Relaxed structures from a DFT study of SiH3CH3 adsorbed on Si-terminated NbSi2(10-12) precovered with 16.9 Nb per nm²

They can include metastable forms and reference structures, such as a clean host or a free molecule. Learned potentials proposed many of the starting structures, and made any amorphous part.

A slab (CH6Nb53Si61), relaxed in rev-vdW-DF2 with the first 45 atoms held:
121
Lattice="14.3393 0 0 -4.658 10.7008 0 0 0 27.5" pbc="T T F"
Si 10.837 1.617 6
Si 6.56 2.243 6.037
Si -0.275 5.184 6
Si 9.787 5.81 6.037
Si 2.952 8.751 6
Si -1.325 9.377 6.037
Si 13.782 0.504 6.487
Si 2.67 4.071 6.487
Si 5.897 7.638 6.487
Nb 8.364 0.541 6.881
Si 4.105 1.081 6.863
Nb 11.592 4.108 6.881
Si 7.332 4.648 6.863
Nb 0.479 7.674 6.881
Si 10.559 8.215 6.863
Nb 0.284 2.986 7.313
Nb 3.511 6.553 7.313
Nb 6.738 10.12 7.313
Nb 1.702 0.082 7.744
Nb 4.929 3.648 7.744
Nb 8.156 7.215 7.744
Si 9.119 3.031 7.763
Si -1.993 6.598 7.763
Si 1.234 10.165 7.763
Si 12.238 1.901 8.138
Si 1.126 5.468 8.138
Si 4.353 9.035 8.138
Si 6.803 2.023 8.588
Si 2.526 2.649 8.626
Si 10.03 5.59 8.588
Si 5.753 6.216 8.626
Si -1.082 9.157 8.588
Si 8.981 9.783 8.626
Si 9.748 0.911 9.076
Si -1.364 4.478 9.076
Si 1.863 8.045 9.076
Nb 4.331 0.947 9.47
Si 0.071 1.487 9.451
Nb 7.558 4.514 9.47
Si 3.298 5.054 9.451
Nb 10.785 8.081 9.47
Si 6.525 8.621 9.451
Nb 10.589 3.393 9.901
Nb -0.523 6.96 9.901
Nb 2.704 10.526 9.901
Nb 12.011 0.471 10.359
Si 5.077 3.432 10.352
Nb 0.897 4.04 10.358
Si 8.305 6.997 10.365
Nb 4.123 7.598 10.362
Si -2.816 10.549 10.357
Si 8.201 2.309 10.688
Si 11.411 5.884 10.703
Si 0.307 9.437 10.689
Si 2.775 2.413 11.201
Si 12.852 3.015 11.183
Si 6.01 5.978 11.223
Si 1.738 6.57 11.183
Si 9.23 9.527 11.223
Si 4.973 10.131 11.186
Si 5.722 1.268 11.623
Si 8.953 4.827 11.638
Si -2.187 8.379 11.673
Si 10.326 1.935 12.025
Si -0.796 5.511 12.022
Si 2.44 9.066 12.022
Nb 0.292 1.335 12.117
Nb 3.533 4.9 12.117
Nb 6.764 8.467 12.148
Nb 3.37 0.175 12.429
Nb 6.608 3.728 12.435
Nb 9.789 7.282 12.509
Nb 8 0.848 12.782
Nb 11.235 4.412 12.801
Nb 0.104 7.984 12.798
Si 12.148 0.308 12.95
Si 0.999 3.863 12.967
Si 4.244 7.425 12.966
Si 3.787 2.697 13.515
Si -4.155 9.809 13.516
Si 7.109 6.295 13.557
Si 1.808 6.407 13.744
Si 12.93 2.863 13.776
Si 4.989 9.96 13.764
Nb 5.715 1.207 14.283
Nb 8.969 4.736 14.321
Nb -2.196 8.372 14.369
Nb -0.636 5.433 14.549
Nb 10.448 1.856 14.556
Nb 2.549 9.006 14.558
Si 7.744 2.622 14.687
Si 11.014 6.175 14.721
Si -0.119 9.765 14.692
Nb 2.197 0.79 14.788
Nb 5.477 4.346 14.852
Nb 13.532 0.792 15.084
Nb 2.399 4.294 15.084
Nb 5.649 7.847 15.069
Nb 8.84 7.894 15.081
Nb 6.902 10.027 15.405
Nb 3.632 6.468 15.542
Nb 0.377 2.966 15.635
Nb 8.366 0.421 15.946
Nb 0.572 7.581 15.93
Nb 11.612 3.95 15.956
Nb 3.977 2.047 16.261
Nb 7.219 5.59 16.294
Nb 9.144 3.063 16.811
Nb -1.877 6.66 16.825
Nb -1.589 9.501 16.814
Nb 1.252 10.376 16.789
Nb 6.434 2.466 16.93
Nb 9.677 5.944 16.942
H 9.308 7.919 17.166
H -3.466 9.735 17.487
H -0.452 7.989 17.592
Si 10.744 8.214 18.077
H 9.176 9.38 19.645
C 9.995 8.655 19.766
H 9.604 7.762 20.274
H -3.572 9.107 20.407

A slab (CH6Nb53Si61), relaxed in rev-vdW-DF2 with the first 45 atoms held:
121
Lattice="14.3393 0 0 -4.658 10.7008 0 0 0 27.5" pbc="T T F"
Si 10.837 1.617 6
Si 6.56 2.243 6.037
Si -0.275 5.184 6
Si 9.787 5.81 6.037
Si 2.952 8.751 6
Si -1.325 9.377 6.037
Si 13.782 0.504 6.487
Si 2.67 4.071 6.487
Si 5.897 7.638 6.487
Nb 8.364 0.541 6.881
Si 4.105 1.081 6.863
Nb 11.592 4.108 6.881
Si 7.332 4.648 6.863
Nb 0.479 7.674 6.881
Si 10.559 8.215 6.863
Nb 0.284 2.986 7.313
Nb 3.511 6.553 7.313
Nb 6.738 10.12 7.313
Nb 1.702 0.082 7.744
Nb 4.929 3.648 7.744
Nb 8.156 7.215 7.744
Si 9.119 3.031 7.763
Si -1.993 6.598 7.763
Si 1.234 10.165 7.763
Si 12.238 1.901 8.138
Si 1.126 5.468 8.138
Si 4.353 9.035 8.138
Si 6.803 2.023 8.588
Si 2.526 2.649 8.626
Si 10.03 5.59 8.588
Si 5.753 6.216 8.626
Si -1.082 9.157 8.588
Si 8.981 9.783 8.626
Si 9.748 0.911 9.076
Si -1.364 4.478 9.076
Si 1.863 8.045 9.076
Nb 4.331 0.947 9.47
Si 0.071 1.487 9.451
Nb 7.558 4.514 9.47
Si 3.298 5.054 9.451
Nb 10.785 8.081 9.47
Si 6.525 8.621 9.451
Nb 10.589 3.393 9.901
Nb -0.523 6.96 9.901
Nb 2.704 10.526 9.901
Si -2.817 10.553 10.343
Nb 12.009 0.47 10.355
Si 5.08 3.434 10.357
Nb 0.897 4.038 10.363
Si 8.302 6.997 10.358
Nb 4.126 7.603 10.365
Si 8.199 2.307 10.693
Si 11.417 5.881 10.702
Si 0.306 9.438 10.69
Si 2.781 2.426 11.21
Si 12.848 3.015 11.18
Si 6.007 5.977 11.227
Si 1.743 6.567 11.182
Si 9.22 9.529 11.205
Si 4.972 10.137 11.198
Si 5.713 1.266 11.632
Si 8.958 4.824 11.631
Si -2.184 8.381 11.659
Si 10.32 1.942 12.039
Si -0.782 5.498 12.017
Si 2.439 9.069 12.023
Nb 0.302 1.343 12.097
Nb 3.539 4.91 12.131
Nb 6.767 8.47 12.15
Nb 3.342 0.181 12.432
Nb 6.61 3.729 12.45
Nb 9.793 7.287 12.487
Nb 7.993 0.846 12.793
Nb 11.239 4.416 12.807
Nb 0.099 7.977 12.786
Si 12.127 0.328 12.945
Si 1.004 3.862 12.994
Si 4.246 7.44 12.971
Si -4.06 9.845 13.441
Si 3.751 2.714 13.558
Si 7.111 6.298 13.551
Si 1.789 6.405 13.741
Si 12.932 2.843 13.761
Si 4.998 9.988 13.804
Nb 5.694 1.218 14.297
Nb 8.965 4.747 14.304
Nb -2.203 8.341 14.337
Nb -0.663 5.489 14.544
Nb 10.454 1.847 14.58
Nb 2.524 9.032 14.555
Si 7.759 2.625 14.706
Si 11.001 6.146 14.749
Si -0.145 9.761 14.651
Nb 2.271 0.747 14.872
Nb 5.492 4.351 14.872
Nb 13.58 0.728 15.037
Nb 8.878 7.923 15.006
Nb 2.367 4.329 15.123
Nb 5.696 7.869 15.065
Nb 6.93 10.027 15.446
Nb 3.644 6.488 15.477
Nb 0.307 2.949 15.673
Nb 0.551 7.606 15.944
Nb 8.301 0.439 15.97
Nb 11.741 3.915 16.027
Nb 3.975 2.103 16.304
Nb 7.285 5.651 16.284
Nb -1.864 6.787 16.764
Nb -1.593 9.469 16.796
Nb 1.138 10.327 16.794
Nb 6.397 2.473 16.928
Nb 9.177 3.123 16.892
H -1.032 3.365 17.047
Nb 9.7 5.99 16.999
Si 10.964 4.236 18.56
H 10.326 5.679 18.909
H 8.703 2.644 18.952
C 9.671 3.01 19.404
H 12.008 4.19 19.638
H 10.218 2.108 19.716
H 9.325 3.55 20.298

A slab (CH6Nb53Si61), relaxed in rev-vdW-DF2 with the first 45 atoms held:
121
Lattice="14.3393 0 0 -4.658 10.7008 0 0 0 27.5" pbc="T T F"
Si 10.837 1.617 6
Si 6.56 2.243 6.037
Si -0.275 5.184 6
Si 9.787 5.81 6.037
Si 2.952 8.751 6
Si -1.325 9.377 6.037
Si 13.782 0.504 6.487
Si 2.67 4.071 6.487
Si 5.897 7.638 6.487
Nb 8.364 0.541 6.881
Si 4.105 1.081 6.863
Nb 11.592 4.108 6.881
Si 7.332 4.648 6.863
Nb 0.479 7.674 6.881
Si 10.559 8.215 6.863
Nb 0.284 2.986 7.313
Nb 3.511 6.553 7.313
Nb 6.738 10.12 7.313
Nb 1.702 0.082 7.744
Nb 4.929 3.648 7.744
Nb 8.156 7.215 7.744
Si 9.119 3.031 7.763
Si -1.993 6.598 7.763
Si 1.234 10.165 7.763
Si 12.238 1.901 8.138
Si 1.126 5.468 8.138
Si 4.353 9.035 8.138
Si 6.803 2.023 8.588
Si 2.526 2.649 8.626
Si 10.03 5.59 8.588
Si 5.753 6.216 8.626
Si -1.082 9.157 8.588
Si 8.981 9.783 8.626
Si 9.748 0.911 9.076
Si -1.364 4.478 9.076
Si 1.863 8.045 9.076
Nb 4.331 0.947 9.47
Si 0.071 1.487 9.451
Nb 7.558 4.514 9.47
Si 3.298 5.054 9.451
Nb 10.785 8.081 9.47
Si 6.525 8.621 9.451
Nb 10.589 3.393 9.901
Nb -0.523 6.96 9.901
Nb 2.704 10.526 9.901
Nb 12.009 0.471 10.357
Si 5.075 3.438 10.354
Nb 0.897 4.044 10.364
Si 8.3 6.999 10.356
Nb 4.119 7.601 10.373
Si -2.818 10.552 10.351
Si 8.206 2.308 10.682
Si 11.421 5.879 10.697
Si 0.316 9.433 10.687
Si 2.771 2.42 11.201
Si 12.853 3.013 11.184
Si 6.002 5.979 11.222
Si 1.73 6.587 11.214
Si 9.223 9.527 11.202
Si 4.969 10.134 11.197
Si 5.728 1.271 11.614
Si 8.962 4.826 11.616
Si -2.179 8.376 11.661
Si 10.331 1.936 12.026
Si -0.788 5.53 12.042
Nb 0.292 1.337 12.115
Nb 3.526 4.907 12.118
Nb 6.76 8.47 12.148
Si 2.442 9.086 12.054
Nb 3.365 0.18 12.418
Nb 6.618 3.732 12.428
Nb 9.789 7.282 12.486
Nb 8.008 0.866 12.789
Nb 11.244 4.411 12.795
Nb 0.109 8.022 12.823
Si 12.14 0.309 12.947
Si 0.99 3.892 12.976
Si 4.224 7.436 12.987
Si 3.778 2.705 13.51
Si 7.103 6.299 13.544
Si -4.125 9.804 13.458
Si 12.917 2.835 13.788
Si 1.746 6.434 13.84
Si 4.984 9.964 13.788
Nb 5.706 1.218 14.259
Nb 8.961 4.723 14.267
Nb -2.212 8.348 14.34
Nb 10.433 1.846 14.561
Nb -0.707 5.412 14.572
Nb 2.543 9.027 14.605
Si 7.72 2.636 14.706
Si 10.971 6.167 14.708
Si -0.168 9.802 14.745
Nb 2.223 0.748 14.795
Nb 5.464 4.367 14.824
Nb 8.889 7.876 15.037
Nb 13.573 0.728 15.064
Nb 2.404 4.291 15.085
Nb 5.674 7.844 15.074
Nb 6.927 10.002 15.415
Nb 3.642 6.472 15.546
Nb 0.405 2.898 15.603
Nb 11.578 3.952 15.942
Nb 8.359 0.459 15.975
Nb 0.453 7.621 16.036
Nb 4 2.079 16.241
Nb 7.258 5.587 16.274
Nb 9.143 3.163 16.804
Nb -1.915 6.705 16.783
Nb -1.747 9.469 16.807
Nb 1.233 10.484 16.837
Nb 6.431 2.543 16.963
Nb 9.651 5.921 16.98
H -0.121 6.399 17.476
Si 0.117 8.832 18.55
H 1.053 10.154 18.804
H -2.472 9.689 18.902
C -1.541 9.371 19.445
H 0.721 7.928 19.578
H -1.871 8.552 20.099
H -1.274 10.24 20.068

A slab (CH6Nb53Si61), relaxed in rev-vdW-DF2 with the first 45 atoms held:
121
Lattice="14.3393 0 0 -4.658 10.7008 0 0 0 27.5" pbc="T T F"
Si 10.837 1.617 6
Si 6.56 2.243 6.037
Si -0.275 5.184 6
Si 9.787 5.81 6.037
Si 2.952 8.751 6
Si -1.325 9.377 6.037
Si 13.782 0.504 6.487
Si 2.67 4.071 6.487
Si 5.897 7.638 6.487
Nb 8.364 0.541 6.881
Si 4.105 1.081 6.863
Nb 11.592 4.108 6.881
Si 7.332 4.648 6.863
Nb 0.479 7.674 6.881
Si 10.559 8.215 6.863
Nb 0.284 2.986 7.313
Nb 3.511 6.553 7.313
Nb 6.738 10.12 7.313
Nb 1.702 0.082 7.744
Nb 4.929 3.648 7.744
Nb 8.156 7.215 7.744
Si 9.119 3.031 7.763
Si -1.993 6.598 7.763
Si 1.234 10.165 7.763
Si 12.238 1.901 8.138
Si 1.126 5.468 8.138
Si 4.353 9.035 8.138
Si 6.803 2.023 8.588
Si 2.526 2.649 8.626
Si 10.03 5.59 8.588
Si 5.753 6.216 8.626
Si -1.082 9.157 8.588
Si 8.981 9.783 8.626
Si 9.748 0.911 9.076
Si -1.364 4.478 9.076
Si 1.863 8.045 9.076
Nb 4.331 0.947 9.47
Si 0.071 1.487 9.451
Nb 7.558 4.514 9.47
Si 3.298 5.054 9.451
Nb 10.785 8.081 9.47
Si 6.525 8.621 9.451
Nb 10.589 3.393 9.901
Nb -0.523 6.96 9.901
Nb 2.704 10.526 9.901
Nb 12 0.473 10.322
Nb 0.901 4.027 10.323
Si 8.313 6.991 10.341
Si 5.084 3.42 10.374
Nb 4.127 7.6 10.357
Si -2.777 10.562 10.38
Si 8.203 2.298 10.717
Si 11.398 5.867 10.737
Si 0.282 9.461 10.73
Si 2.775 2.412 11.227
Si 12.834 3.012 11.173
Si 6.015 5.976 11.226
Si 1.757 6.547 11.157
Si 9.229 9.552 11.2
Si 4.974 10.155 11.176
Si 5.698 1.252 11.677
Si 8.992 4.826 11.657
Si -2.224 8.406 11.709
Nb 0.293 1.354 12.021
Si 10.35 1.903 12.017
Si -0.789 5.429 11.964
Si 2.444 9.035 12.021
Nb 3.578 4.936 12.13
Nb 6.788 8.485 12.093
Nb 6.639 3.733 12.454
Nb 9.75 7.315 12.483
Nb 3.265 0.208 12.631
Nb 0.073 7.883 12.726
Nb 8.006 0.789 12.814
Si 12.149 0.286 12.915
Si 1.046 3.817 12.904
Nb 11.284 4.335 12.86
Si 4.353 7.441 12.961
Si 7.107 6.362 13.539
Si -4.144 9.872 13.495
Si 3.706 2.754 13.573
Si 1.798 6.42 13.717
Si 5.247 10.075 13.835
Si -1.198 2.797 13.987
Nb 8.981 4.836 14.337
Nb 5.702 1.302 14.361
Nb -2.134 8.499 14.43
Si 0.175 9.684 14.42
Nb -0.651 5.449 14.504
Nb 10.546 1.866 14.557
Si 7.855 2.64 14.636
Nb 2.671 8.988 14.554
Nb 1.424 1.63 14.66
Si 11.028 6.294 14.656
Nb 5.455 4.329 14.828
Nb 8.69 8.088 14.967
Nb 5.715 8.008 15.135
Nb 13.315 0.531 15.184
Nb 2.159 4.328 15.151
Nb 3.702 6.453 15.351
Nb 8.422 0.458 15.937
Nb 11.593 4.011 15.919
Nb 0.488 7.597 15.882
Nb -1.466 10.557 16.104
Nb 6.707 10.186 16.186
Nb 3.899 2.344 16.277
Nb 7.185 5.751 16.334
Nb 0.033 3.404 16.356
Nb -1.758 6.457 16.727
Nb 1.112 10.477 16.743
Nb 6.526 2.525 16.92
Nb 9.149 3.19 16.889
Nb 9.699 6.119 16.908
H 6.821 5.831 18.209
Si 8.045 4.756 18.671
H 9.188 3.47 18.787
H 10.082 6.572 19.029
C 9.192 6.092 19.524
H 7.227 4.256 19.833
H 8.574 6.917 19.904
H 9.661 5.563 20.368

A slab (Nb53Si60), relaxed in rev-vdW-DF2 with the first 45 atoms held:
113
Lattice="14.3393 0 0 -4.658 10.7008 0 0 0 27.5" pbc="T T F"
Si 10.837 1.617 6
Si 6.56 2.243 6.037
Si -0.275 5.184 6
Si 9.787 5.81 6.037
Si 2.952 8.751 6
Si -1.325 9.377 6.037
Si 13.782 0.504 6.487
Si 2.67 4.071 6.487
Si 5.897 7.638 6.487
Nb 8.364 0.541 6.881
Si 4.105 1.081 6.863
Nb 11.592 4.108 6.881
Si 7.332 4.648 6.863
Nb 0.479 7.674 6.881
Si 10.559 8.215 6.863
Nb 0.284 2.986 7.313
Nb 3.511 6.553 7.313
Nb 6.738 10.12 7.313
Nb 1.702 0.082 7.744
Nb 4.929 3.648 7.744
Nb 8.156 7.215 7.744
Si 9.119 3.031 7.763
Si -1.993 6.598 7.763
Si 1.234 10.165 7.763
Si 12.238 1.901 8.138
Si 1.126 5.468 8.138
Si 4.353 9.035 8.138
Si 6.803 2.023 8.588
Si 2.526 2.649 8.626
Si 10.03 5.59 8.588
Si 5.753 6.216 8.626
Si -1.082 9.157 8.588
Si 8.981 9.783 8.626
Si 9.748 0.911 9.076
Si -1.364 4.478 9.076
Si 1.863 8.045 9.076
Nb 4.331 0.947 9.47
Si 0.071 1.487 9.451
Nb 7.558 4.514 9.47
Si 3.298 5.054 9.451
Nb 10.785 8.081 9.47
Si 6.525 8.621 9.451
Nb 10.589 3.393 9.901
Nb -0.523 6.96 9.901
Nb 2.704 10.526 9.901
Nb 12.001 0.472 10.328
Nb 0.9 4.027 10.32
Si 8.314 6.996 10.344
Si 5.084 3.419 10.375
Nb 4.127 7.602 10.359
Si -2.781 10.561 10.381
Si 8.205 2.294 10.717
Si 11.399 5.87 10.734
Si 0.282 9.461 10.73
Si 2.774 2.413 11.228
Si 12.833 3.01 11.169
Si 6.016 5.981 11.22
Si 1.759 6.547 11.155
Si 9.229 9.551 11.208
Si 4.973 10.158 11.181
Si 9 4.831 11.632
Si 5.697 1.248 11.681
Si -2.226 8.401 11.712
Nb 0.288 1.356 12.023
Si 10.353 1.903 12.025
Si -0.789 5.43 11.959
Si 2.443 9.038 12.026
Nb 3.579 4.934 12.133
Nb 6.786 8.485 12.094
Nb 6.651 3.743 12.445
Nb 9.755 7.312 12.487
Nb 3.254 0.209 12.639
Nb 0.072 7.883 12.726
Nb 8.006 0.794 12.823
Si 12.139 0.281 12.929
Si 1.039 3.827 12.9
Nb 11.288 4.337 12.853
Si 4.358 7.448 12.964
Si 7.086 6.352 13.545
Si -4.122 9.886 13.502
Si 3.68 2.744 13.585
Si 1.802 6.416 13.709
Si 5.235 10.065 13.849
Si -1.21 2.802 13.999
Nb 8.981 4.828 14.291
Nb 5.679 1.298 14.366
Nb -2.136 8.473 14.432
Si 0.157 9.675 14.43
Nb -0.647 5.458 14.495
Nb 10.512 1.874 14.575
Si 7.815 2.652 14.628
Nb 2.654 8.977 14.562
Nb 1.414 1.659 14.667
Si 11.016 6.277 14.671
Nb 5.434 4.321 14.807
Nb 8.661 8.1 14.943
Nb 13.319 0.534 15.184
Nb 2.146 4.327 15.161
Nb 5.737 7.991 15.152
Nb 3.713 6.443 15.334
Nb 8.396 0.467 15.938
Nb 11.599 4.011 15.945
Nb 0.47 7.578 15.881
Nb -1.508 10.623 16.05
Nb 6.717 10.176 16.172
Nb 3.898 2.385 16.32
Nb 7.234 5.672 16.299
Nb -0.001 3.465 16.379
Nb -1.791 6.408 16.748
Nb 1.083 10.488 16.737
Nb 9.073 3.223 16.808
Nb 6.539 2.509 16.933
Nb 9.61 6.061 16.871
